Formula & Case & Theory & Remark & Perpendicular strain ε$_⊥$ at the centre of the film, measured from bulk with the same in-plane lattice [%] \\
\hline
short-circuited ZrN(111)/Ga$_{0.67}$Sc$_{0.33}$N(0001)/ZrN(111) capacitor with a wurtzite film and Zr-terminated electrodes & 8 cation planes thick, ordered alloy with zigzag chains of the rarer cation, rock-salt ZrN strained to fit the film, single domain & r2SCAN+rVV10 & not checked against measurements; an interface reacted & 0.7 \\